Simulation summary

Within HSE06 hybrid DFT, AgGa3AsPSe2 [#3] (P2 ordering) is found to have a theoretical energy band gap of 1.3 eV.
Within TASK, Fe3Ni [#194] (external pressure of 8 GPa) is found to have a theoretical energy band gap of 0.0 eV.
Within PBEsol+SOC, Ta3Ag [#65] (external pressure of 8 GPa) is found to have a theoretical energy band gap of 0.0 eV.
Within r2SCAN meta-GGA, PdNi2 [#12] is found to have a theoretical energy band gap of 0.0 eV.
Within HSE03, TaCu2Al [P63/mmc] is found to have a theoretical energy band gap of 0.0 eV.
CuNi [#51] (in the unit cell of CuPt) was studied in HSE06 hybrid DFT, where its theoretical energy band gap equals 0.0 eV.
Nb2MoCu [#123] was studied in HSE06 hybrid DFT, where its theoretical energy band gap equals 0.0 eV.
RbMgIrCl6 [#149] was studied in DD-r2SCANH, where its theoretical energy band gap equals 5.7 eV.